PtNiGe$_2$ (#6); DFT-PBEsol; atomic volume 15 Å3/atom
Cu2GaInO4 (P-3m1); LDA+U; atomic volume 12 Å3/atom
V$_6$WFe (#123); DFT-r2SCAN; atomic volume 13 Å3/atom
ferric bromide (FeBr$_3$) (#148), at p = 0.5 GPa; r²SCAN+rVV10; atomic volume 26 Å3/atom
Sn$_2$Cd$_4$Se$_3$Te$_3$ (#8); PET-OMat-S (machine-learned potential); atomic volume 34 Å3/atom
Mn6BGe2 (P-62m); DFT-r2SCAN; atomic volume 13 Å3/atom
MnRh$_2$In (#123); DFT-r2SCAN; atomic volume 15 Å3/atom
Ta$_4$GaB (#124); PET-OMAD-S (machine-learned potential); atomic volume 15 Å3/atom